* BaMgF2 [R-3m]: SOGGA (remark: without LO-TO splitting) highest Γ-point phonon frequency 368 cm-1
* MgNiP [P4/nmm]: PET-OMAD-S (machine-learned potential) (remark: without LO-TO splitting) highest Γ-point phonon frequency 350 cm-1
* Ge5C [P-6m2], fixed Si5C cell: PBEsol (remark: without LO-TO splitting) highest Γ-point phonon frequency 692 cm-1
* Sc2PbSb [R-3m]: PBEsol (remark: without LO-TO splitting) highest Γ-point phonon frequency 239 cm-1
* ordered InP0.25As0.5Sb0.25 [P-4m2]: r2SCAN (remark: without LO-TO splitting) highest Γ-point phonon frequency 293 cm-1
* SrPb3S4 [R-3m]: r2SCAN (remark: without LO-TO splitting) highest Γ-point phonon frequency 250 cm-1
* W3Se2Te4 [P3m1]: r2SCAN+rVV10 (remark: without LO-TO splitting) highest Γ-point phonon frequency 292 cm-1
* Y2CN2O2 [P63/mmc]: PBEsol (remark: without LO-TO splitting) highest Γ-point phonon frequency 2224 cm-1
* CsRb2I3 [P-3m1]: LDA (remark: without LO-TO splitting) highest Γ-point phonon frequency 101 cm-1
* Cs4AuCuAs2 [C2/m], -0.75% strain applied along the [100] axis: r2SCAN (remark: without LO-TO splitting) highest Γ-point phonon frequency 264 cm-1
* PbCdSe2 [P3m1]: rVV10 (remark: without LO-TO splitting) highest Γ-point phonon frequency 202 cm-1
* Sn4F4I3Br [Cm]: rVV10 (remark: without LO-TO splitting) highest Γ-point phonon frequency 285 cm-1
* GeSe2 [Pa-3]: r2SCAN (remark: without LO-TO splitting) highest Γ-point phonon frequency 252 cm-1
* Ag2ZnSiS3Se [Cm], fixed Ag2CdSiS3Se cell: r2SCAN (remark: without LO-TO splitting) highest Γ-point phonon frequency 454 cm-1
* MgLaZn2Cd [I-4m2]: PET-OMat-S (machine-learned potential) (remark: without LO-TO splitting) highest Γ-point phonon frequency 220 cm-1
* Al5NP4 [R3m]: GFN1-xTB (tight binding) (remark: without LO-TO splitting) highest Γ-point phonon frequency 516 cm-1
* TaSi2 [Cmcm], fixed ZrSi2 cell: r2SCAN (remark: without LO-TO splitting) highest Γ-point phonon frequency 352 cm-1
* Li2ThSnSe4 [P2/m]: r2SCAN (remark: without LO-TO splitting) highest Γ-point phonon frequency 236 cm-1
* rock-salt YN, (001)-plane biaxial strain: +1.5%: HSE06 (remark: without LO-TO splitting) highest Γ-point phonon frequency 246 cm-1
* Ti3SeS5 [R3], fixed Zr3SeS5 cell: rVV10 (remark: without LO-TO splitting) highest Γ-point phonon frequency 276 cm-1
* Nb2O5 [C2/m], -0.8% strain applied along the [100] axis: r2SCAN (remark: without LO-TO splitting) highest Γ-point phonon frequency 969 cm-1 [measured: unstrained Nb2O5 (N, C2/m): highest zone-centre phonon = 995 cm⁻¹ (298 K)]
* Co2RuSi2 [I4/mmm], (001)-plane biaxial strain: -1%: PET-OMat-S (machine-learned potential) (remark: without LO-TO splitting) highest Γ-point phonon frequency 514 cm-1
* Al6N4PAs [P3m1]: PET-OMAD-S (machine-learned potential) (remark: without LO-TO splitting) highest Γ-point phonon frequency 763 cm-1
* Ag2Te2Se [C2/m], [100]–[010] shear strain: +2.4%: HSE06 (remark: without LO-TO splitting) highest Γ-point phonon frequency 201 cm-1
* Tl3NbO4 [Imm2]: r2SCAN (remark: without LO-TO splitting) highest Γ-point phonon frequency 825 cm-1
* VNi5 [C2/m], +0.5% uniaxial strain along [001]: MEAM (force field) (remark: without LO-TO splitting) highest Γ-point phonon frequency 441 cm-1
* ordered In0.6Al0.4P0.8Sb0.2 [R3m], fixed In3Ga2P4Sb cell: PET-OMat-S (machine-learned potential) (remark: without LO-TO splitting) highest Γ-point phonon frequency 416 cm-1
* SrPd2Au [R-3m]: PET-OMAD-S (machine-learned potential) (remark: without LO-TO splitting) highest Γ-point phonon frequency 185 cm-1
* Zr2Ru3In [P4/mmm]: HSE06 (remark: without LO-TO splitting) highest Γ-point phonon frequency 276 cm-1
* Zr2Ni2Sn [Cmmm], (010) plane strained biaxially by +1.5%, remaining dimensions unchanged: HSE06 (remark: without LO-TO splitting) highest Γ-point phonon frequency 239 cm-1
* CoSi2 [I4/mcm]: SevenNet-0 (machine-learned potential) (remark: without LO-TO splitting) highest Γ-point phonon frequency 304 cm-1
* InGaO3 [Cmc21], +1.5% strain along [100], no Poisson relaxation: MACE-MPA-0+D3(BJ) (machine-learned potential) (remark: without LO-TO splitting) highest Γ-point phonon frequency 658 cm-1